Within r2SCAN meta-GGA, Y<sub>5</sub>La<sub>4</sub> (#139) is found to have a resistivity–mean free path product along the worst axis of 28.4 ×10⁻¹⁶ Ω m² and a spin polarisation of the current of 9 %.
Al<sub>5</sub>Sr<sub>5</sub>Ge (#187) was studied in r2SCAN meta-GGA, where its resistivity–mean free path product along the worst axis equals 40.8 ×10⁻¹⁶ Ω m².
Within r²SCAN+rVV10, SnLa<sub>6</sub>S<sub>5</sub> (#12) is found to have a resistivity–mean free path product along the worst axis of 25.6 ×10⁻¹⁶ Ω m².
Within r2SCAN meta-GGA, Al<sub>2</sub>Zn<sub>2</sub>ScLa (#164) is found to have a resistivity–mean free path product along the worst axis of 36.3 ×10⁻¹⁶ Ω m² and a spin polarisation of the current of -12 %.
Within r2SCAN meta-GGA, In<sub>2</sub>PtRhBa (#129) is found to have a resistivity–mean free path product along the worst axis of 36.5 ×10⁻¹⁶ Ω m².
Y5Pd4Ga (P4/mmm) was studied in r2SCAN meta-GGA, where its resistivity–mean free path product along the worst axis equals 18.7 ×10⁻¹⁶ Ω m².
MgTiNi2 (P4/mmm) was studied in r2SCAN meta-GGA, where its resistivity–mean free path product along the worst axis equals 8.57 ×10⁻¹⁶ Ω m².
Within r2SCAN meta-GGA, V<sub>4</sub>TaB<sub>6</sub> (#65) is found to have a resistivity–mean free path product along the worst axis of 15.8 ×10⁻¹⁶ Ω m².
Within r2SCAN meta-GGA, In5Bi (Cmmm) is found to have a resistivity–mean free path product along the worst axis of 11.9 ×10⁻¹⁶ Ω m².
Pt<sub>5</sub>MnSi (#123) was studied in r2SCAN meta-GGA, where its resistivity–mean free path product along the worst axis equals 12.0 ×10⁻¹⁶ Ω m² and its spin polarisation of the current equals 25 %.
Within r2SCAN meta-GGA, YRuGe2 (P21/m) is found to have a resistivity–mean free path product along the worst axis of 40.5 ×10⁻¹⁶ Ω m².
BaZn3Sb3 (P63/m) was studied in r²SCAN+rVV10, where its resistivity–mean free path product along the worst axis equals 50.8 ×10⁻¹⁶ Ω m².
Within r2SCAN meta-GGA, TiCrSe<sub>3</sub> (#11) is found to have a resistivity–mean free path product along the worst axis of 263 ×10⁻¹⁶ Ω m² and a spin polarisation of the current of 100 %.
Within r2SCAN meta-GGA, RhMo<sub>3</sub>V<sub>4</sub> (#47) is found to have a resistivity–mean free path product along the worst axis of 11.2 ×10⁻¹⁶ Ω m².
Within r2SCAN meta-GGA, La2Pt4In3Sn (P-4m2) is found to have a resistivity–mean free path product along the worst axis of 34.5 ×10⁻¹⁶ Ω m².
IrRu<sub>5</sub>W<sub>2</sub> (#139) was studied in r2SCAN meta-GGA, where its resistivity–mean free path product along the worst axis equals 7.08 ×10⁻¹⁶ Ω m².
Within r²SCAN+rVV10, Nb<sub>5</sub>RhTe<sub>12</sub> (#12) is found to have a resistivity–mean free path product along the worst axis of 418 ×10⁻¹⁶ Ω m² and a spin polarisation of the current of -24 %.
Within r2SCAN meta-GGA, Pt<sub>8</sub>W (#139) is found to have a resistivity–mean free path product along the worst axis of 9.19 ×10⁻¹⁶ Ω m².
Within r2SCAN meta-GGA, Sn<sub>4</sub>Cu<sub>3</sub> (#166) is found to have a resistivity–mean free path product along the worst axis of 11.7 ×10⁻¹⁶ Ω m².
Within r2SCAN meta-GGA, HgPdGd (#189) is found to have a resistivity–mean free path product along the worst axis of 19.4 ×10⁻¹⁶ Ω m² and a spin polarisation of the current of 19 %.
Within r²SCAN+rVV10, AuAgSb<sub>4</sub> (#14) is found to have a resistivity–mean free path product along the worst axis of 19.1 ×10⁻¹⁶ Ω m².
Within r2SCAN meta-GGA, AlPt<sub>2</sub>CaSi (#119) is found to have a resistivity–mean free path product along the worst axis of 21.9 ×10⁻¹⁶ Ω m².
Sr<sub>2</sub>P<sub>3</sub> (#52) was studied in r2SCAN meta-GGA, where its resistivity–mean free path product along the worst axis equals 289 ×10⁻¹⁶ Ω m².
Within r²SCAN+rVV10, Y<sub>6</sub>GeBi<sub>2</sub>Te<sub>3</sub> (#12) is found to have a resistivity–mean free path product along the worst axis of 29.3 ×10⁻¹⁶ Ω m².